First-principles data

Task: estimate the vdW-DF2 result for monoclinic Ni2CoAl12 (space group #12) (remark: doubtful: it includes the strain energy of another functional's geometry).
Answer: energy of mixing from Al4Co and Al4Ni in the Cmmm structure 39.40 meV/atom

Q: What does r²SCAN-L give for monoclinic NiCo2Al12 (space group #12) (remark: doubtful: it includes the strain energy of another functional's geometry)?
A: The energy of mixing from Al4Co and Al4Ni in the Cmmm structure is 26.66 meV/atom.